## CdVO3 (cadmium vanadium oxide) (Pnma)
r²SCAN+U results
shortest V–O distance: 1.67 Å
shortest Cd–O distance: 2.21 Å

## Mg3Fe3As4O16 (P21/c)
r²SCAN+U results
shortest As–O distance: 1.65 Å
shortest Mg–O distance: 1.94 Å
shortest Fe–O distance: 2.00 Å

## Y3In3UTe8 (yttrium indium uranium telluride) (R-3m)
r²SCAN+rVV10 results
shortest Y–Te distance: 3.08 Å
shortest U–Te distance: 3.09 Å
shortest In–Te distance: 3.35 Å

## Sc2CO (C2/c)
r²SCAN results
shortest Sc–C distance: 2.25 Å
shortest Sc–O distance: 2.29 Å

## RbKCd3O4 (rubidium potassium cadmium oxide) (Cm)
r²SCAN results
shortest Cd–O distance: 2.11 Å
shortest K–O distance: 2.57 Å
shortest Rb–O distance: 2.89 Å

## Fe (Fd-3m)
r²SCAN results
shortest Fe–Fe bond length: 2.35 Å

## SnBiSe2I (P21/m)
r²SCAN+rVV10 results
shortest Sn–Se distance: 2.76 Å
shortest Bi–Se distance: 2.88 Å
shortest Bi–I distance: 3.13 Å

## Pd6PtCu (P4/mmm)
r²SCAN results
shortest Pd–Cu distance: 2.71 Å
shortest Pd–Pd bond length: 2.71 Å
shortest Pd–Pt distance: 2.74 Å

## Na3Ca2BiO6 (sodium calcium bismuth oxide) (Fddd)
r²SCAN results
shortest Bi–O distance: 2.13 Å
shortest Ca–O distance: 2.33 Å
shortest Na–O distance: 2.40 Å

## KTiTcS3 (potassium titanium technetium sulfide) (P21/m)
r²SCAN results
shortest Tc–S distance: 2.31 Å
shortest Ti–S distance: 2.45 Å
shortest K–S distance: 3.10 Å

## SrSbO2Cl (Cmcm)
r²SCAN results
shortest Sb–O distance: 2.08 Å
shortest Sr–O distance: 2.55 Å
shortest Sr–Cl distance: 3.11 Å

## PaFeNiH6 (P-6m2)
r²SCAN results
shortest Fe–H distance: 1.64 Å
shortest Ni–H distance: 1.66 Å
shortest Pa–H distance: 2.39 Å

## GaAsO4 (Cmcm)
r²SCAN results
shortest As–O distance: 1.66 Å
shortest Ga–O distance: 1.88 Å

## Ca8NiIn2 intermetallic (C2/m)
r²SCAN results
shortest Ca–Ni distance: 2.93 Å
shortest Ca–In distance: 3.21 Å

## RbMnPaSe3 (rubidium manganese protactinium selenide) (Cmcm)
r²SCAN+rVV10 results
shortest Mn–Se distance: 2.50 Å
shortest Pa–Se distance: 2.86 Å
shortest Rb–Se distance: 3.42 Å

## Y2TiPt3Al4 intermetallic (P-4m2)
r²SCAN results
shortest Pt–Al distance: 2.46 Å
shortest Ti–Al distance: 2.62 Å
shortest Y–Al distance: 3.13 Å